formula	space group	lab value	functional	result
Tl6RhSr	#123	-	r2SCAN	formation energy per atom -0.09 eV per atom
Au3Rb2SiAs	#160	-	r²SCAN+rVV10	mean atomic volume 27.7 Å3/atom
RhAlCu2O4	#10	-	DD-r²SCANH with spin-orbit coupling	lowest direct band-to-band transition energy minus band gap in DD-r2SCANH 0.65 eV
tin thiohypodiphosphate (Sn2P2S6)	#148	Sn2P2S6 (monoclinic, first modification): density 3.55 g/cm³ (X-ray density)	HSE06+D3	computed E_g (direct) 2.26 eV; crystal density 3.56 g cm⁻³; ΔE vs. competing phases 74 meV atom⁻¹
SnIn6Sc2C	#166	-	r2SCAN	crystal density 6.57 g cm⁻³; ΔE vs. competing phases 80 meV atom⁻¹; cohesive energy 3.58 eV per atom; DOS at the Fermi level 0.54 per eV per atom
V2SrCs2O7	#166	-	r2SCAN	electron DOS mass 7.19 m_e; m*_e along the lightest axis 3.98 m_e; electron effective mass in the heaviest direction 4.86 m_e; CB to CB+1 separation ΔE at the CBM k-point 0.29 eV; hole DOS mass 9.16 m_e; m_h* along the lightest direction 6.09 m_e
CdZr	#129	-	r2SCAN	formation energy per atom -0.14 eV per atom
BaB2C5	C2	-	PBEsol, at 300 K with vibrations	mean atomic volume at room temperature from the PBEsol functional with lattice vibrations 13.27 Å3/atom